Task: estimate the DFT (r2SCAN) result for CoCu₂Ni [P3m1, trigonal] (remark: doubtful: it includes the strain energy of another functional's geometry).
Answer: formation energy from the elements 0.1 eV per atom